Task: estimate the HSE06 hybrid DFT result for triclinic C₂₆H₂₉NO₆ in P1, no. 1.
Answer: theoretical energy gap 4.60 eV

Task: estimate the r2SCAN meta-GGA result for MnAgAu4Al2 in R-3m.
Answer: theoretical energy gap 0.00 eV

Task: estimate the HSE06 hybrid DFT result for orthorhombic FrNdZnSe₃ (francium neodymium zinc selenide) in Cmcm, no. 63 (remark: 4f levels left out).
Answer: theoretical energy gap 2.86 eV

Task: estimate the HSE06 hybrid DFT result for monoclinic SrBiF₅ (strontium bismuth fluoride) in C2/c, no. 15.
Answer: theoretical energy gap 6.01 eV